Task: estimate the r2SCAN result for a defect pair of a magnesium-for-silicon substitution and a sulfur-for-oxygen substitution (MgSi–SO) in α-quartz silica (charge +2, C1 symmetry, local vibrational mode: the only one, mainly a stretch of O-S, in a phonon gap) (remark: its lab check passed, but had no case like this; may lie within the host's longitudinal optical band).
Answer: harmonic vibrational frequency 901 cm^-1 and harmonic frequency with ³⁴S substituted for the defect's ³²S 897 cm^-1

Q: What does r2SCAN give for an In atom (with a share of the trapped electrons; neighbours O at 2.08, 2.16, 2.24 and 2.33 Å; nearest metal In at 2.91 Å; 1.9 Å from the defect) at an O vacancy with one H 2.5 Å away (charge -1; as H on metal; the missing O was bonded to 2 In, 1 Ga and 1 Zn; the metals nearest to the vacant site are In at 1.8 Å, In at 1.9 Å, Ga at 2.3 Å, Zn at 2.5 Å and Zn at 3.7 Å) in amorphous InGaZnO_x (In/Ga/Zn molar ratio 1/3/2) (remark: a learned potential made the glass; metals trap two of the electrons, and in HSE06 such forms are almost never as stable as charge +1)?
A: The change in s-orbital occupation in the atomic sphere relative to the same atom in the defect-free structure is 0.07.